Within rev-vdW-DF2//PBE0-D3(BJ), the gas-phase reaction CF2O → CFO + F is found to have a Δ_rH(298 K) of 522.7 kJ mol⁻¹.
the gas-phase reaction SiBr3Cl → SiBr2Cl + Br was studied in ωB97M-V//PBE0-D3(BJ), where its Δ_rH(298 K) equals 367.5 kJ mol⁻¹.
Within ωB97M(2)//PBE0-D3(BJ), the gas-phase reaction In(NEtMe)3 → In(NHMe)(NEtMe)2 + C2H4 (remark: not checked against measurements) is found to have a ΔH_rxn at 298 K of 81.5 kJ mol⁻¹.
the gas-phase abstraction Ir(MeCp)(chd) + O → Ir(cyclo[C(CH2)CHCHCHCH])(chd) + OH (chd: 1,3-cyclohexadiene) was studied in r2SCAN-D4//ωB97X-D3(BJ) (remark: the same calculation in ωB97M-V missed its lab check on transition metals' reaction enthalpies), where its Δ_rH(298 K) equals -72.8 kJ mol⁻¹.